| Crystal | Space group | System | Functional | Result |
|---|---|---|---|---|
| Be1 Cd11 O24 Sr1 Zn11 | #1 | - | B3LYP | net magnetic moment 0.00 μB/atom |
| C1 La2 Si1 | #11 | (100) surface | r2SCAN meta-GGA | work function 1.84 eV |
| gamma-Ca2SiO4 | Pnma | site: Ca1 | an estimate of Ce³⁺'s light (r2SCAN+U ΔSCF and a learned potential's force constants, scaled to measurement) | estimated energy of Ce³⁺'s 5d-4f emission 2.16 eV |
| Ti2Ni4Pd5Al | P4/mmm | - | DFT-LDA | volume 12.6 Å³/atom |
| Co3 Nb1 Si3 Ta2 | #62 | (101) surface, non-spin-polarized | r2SCAN meta-GGA | work function 4.17 eV |
| Cd16 Pd1 Te15 | #217 | - | r2SCAN meta-GGA | density 5.70 g/cm³; cohesive energy 2.21 eV/atom |
| Au2 Ba4 O6 W1 | #164 | - | r2SCAN meta-GGA | volume 24.0 Å³/atom |
| CsRu2As2 | I4/mmm | - | r2SCAN meta-GGA | formation energy -0.49 eV/atom |